AgCd2AlS4 in I-42m, tetragonal | r²SCAN | mass-specific heat capacity at 300 K 0.371 kJ/(kg K)
ZrCr2 in Cmcm, orthorhombic | r²SCAN | dν/dP of the highest-wavenumber mode 4.6 cm-1/GPa | mode Grüneisen parameter γ(ω_max) 1.24 | smallest Gruneisen parameter of phonon modes at 50 cm-1 and above 0.8 | B 84 GPa; vs experiment: ZrCr2 (C15, Fd-3m): bulk modulus = 162 GPa
Bi4In2S9 in P-3c1, trigonal | r2SCAN+SOC (remark: The undoped crystal's own electrons and holes change the coefficient by 10 μV/K or more up to 10¹⁸ per cm³ at 600 K and up to 10¹⁹ at 900 K, and the second set's often at heavier doping and lower temperature too. Those values hang on the gap, and on giving electrons and holes the same relaxation time. r2SCAN usually makes a gap too narrow. HSE06 gives these bands a gap of 0.86 eV) | σ/τ (undoped, 300 K) 7.1e-06 ×10¹⁸ per Ω m s | σ/τ (undoped, 600 K) 0.0078 ×10¹⁸ per Ω m s | σ/τ (undoped, 900 K) 0.10 ×10¹⁸ per Ω m s
ordered TlTe0.5S1.5 in Pnma, orthorhombic | r2SCAN+rVV10 | vibrational Helmholtz free energy at 50 K 22 meV atom⁻¹ | vibrational Helmholtz free energy at 100 K 13 meV atom⁻¹ | vibrational Helmholtz free energy at 200 K -17 meV atom⁻¹ | vibrational Helmholtz free energy at 298 K -59 meV atom⁻¹ | vibrational Helmholtz free energy at 600 K -230 meV atom⁻¹ | vibrational Helmholtz free energy at 1000 K -517 meV atom⁻¹
GaGeF5 in Immm, orthorhombic, free holes | r2SCAN+SOC | absolute Seebeck coefficient S(T = 900 K) at doping level N = 1e+18 cm⁻³ 786 μV/K | absolute Seebeck coefficient S(T = 900 K) at doping level N = 1e+19 cm⁻³ 588 μV/K | absolute Seebeck coefficient S(T = 900 K) at doping level N = 1e+20 cm⁻³ 390 μV/K | absolute Seebeck coefficient S(T = 900 K) at doping level N = 1e+21 cm⁻³ 194 μV/K
U2Ru2Sn in P4/mbm, tetragonal | r²SCAN | cell volume per atom 20.2 Å^3/atom
CdBeTe2 in Pmn2_1, orthorhombic | r2SCAN+rVV10 and r2SCAN (remark: signs depend on the cell's orientation) | piezoelectric matrix element d15 (strain-charge form) 1.5 pC/N | piezoelectric matrix element d24 (strain-charge form) 2.1 pC/N | piezoelectric matrix element d31 (strain-charge form) -0.1 pC/N | piezoelectric matrix element d32 (strain-charge form) -0.4 pC/N | piezoelectric matrix element d33 (strain-charge form) -0.4 pC/N
CdC2H3PO3·H2O in Pmn2_1, orthorhombic, free carriers (electrons) | r2SCAN+SOC | absolute Seebeck coefficient S(T = 900 K) at doping level N = 1e+18 cm⁻³ -773 μV/K | absolute Seebeck coefficient S(T = 900 K) at doping level N = 1e+19 cm⁻³ -574 μV/K | absolute Seebeck coefficient S(T = 900 K) at doping level N = 1e+20 cm⁻³ -376 μV/K | absolute Seebeck coefficient S(T = 900 K) at doping level N = 1e+21 cm⁻³ -182 μV/K
hexagonal gadolinium sesquioxide | r²SCAN | E_f -3.69 eV per atom; vs experiment: Gd2O3 (Ia-3): formation enthalpy = -1819.6 kJ/mol (298.15 K)
ordered Ga0.5Al0.5Sb in P-4m2, tetragonal | r2SCAN+rVV10 | one-dimensional rms displacement of Ga atoms at 0 K 0.045 Å | one-dimensional rms displacement of Al atoms at 0 K 0.054 Å | one-dimensional rms displacement of Sb atoms at 0 K 0.039 Å
NiV2O6 (nickel(II) metavanadate) in P-31m, trigonal | r2SCAN+U and HSE06 (remark: has imaginary modes) | ε_inf 7.85 | refraction index 2.80 | birefringence magnitude 0.676 | sub-gap reflectivity R 0.225 | electronic part of the polarisability (αel) 14.6 Å³ per formula unit | maximum polar LO phonon wavenumber 776 1/cm
Gd2NBr3 in P-1, triclinic, temp. 300 K | r2SCAN+rVV10 | cubic anharmonic force as a percentage of the harmonic force at classical thermal displacements 16 | four-phonon percentage of the total scattering rate of heat-carrying phonons 11 | percentage of lattice thermal conductivity from wave-like tunnelling 25
ZnTe in Cmcm, electrons | r2SCAN+SOC (remark: The undoped crystal's own electrons and holes change the coefficient by 10 μV/K or more up to 10²¹ per cm³ at 300 K, up to 10²¹ at 600 K and up to 10²¹ at 900 K, and the second set's often at heavier doping and lower temperature too. Those values, of which some even have their sign reversed, hang on the overlap, and on giving electrons and holes the same relaxation time. r2SCAN can close a real gap) | absolute Seebeck coefficient S(T = 300 K) at doping level N = 1e+18 cm⁻³ 9 μV/K | absolute Seebeck coefficient S(T = 300 K) at doping level N = 1e+19 cm⁻³ 9 μV/K | absolute Seebeck coefficient S(T = 300 K) at doping level N = 1e+20 cm⁻³ 9 μV/K | absolute Seebeck coefficient S(T = 300 K) at doping level N = 1e+21 cm⁻³ 9 μV/K
CaHI (calcium hydride iodide) in P4/nmm, tetragonal, free holes | HSE06+SOC | peak relaxation-time-normalized power factor at 600 K with S at least 100 μV K⁻¹ in absolute value 14 ×10¹⁰ W/(m K² s)
MgBe2As2 in P-3m1, trigonal | r²SCAN | rms thermal displacement of Mg atoms parallel to c at 298 K 0.105 Å | root mean square atomic displacement (Mg, ⊥ c, 298 K) 0.110 Å | rms thermal displacement of Be atoms parallel to c at 298 K 0.106 Å | root mean square atomic displacement (Be, ⊥ c, 298 K) 0.096 Å | rms thermal displacement of As atoms parallel to c at 298 K 0.081 Å | root mean square atomic displacement (As, ⊥ c, 298 K) 0.079 Å
ordered Mg0.75Hg0.25O in Pmn2_1, orthorhombic | r²SCAN | maximum phonon frequency 662 1/cm | highest LO phonon frequency at Γ 662 1/cm | phonon band centre 353 1/cm | Debye temperature ΘD based on the mean phonon frequency ⟨ω⟩ 677 K | largest gap in the vibrational density of states (VDOS) 32 1/cm | E_ZPE 65.6 meV atom⁻¹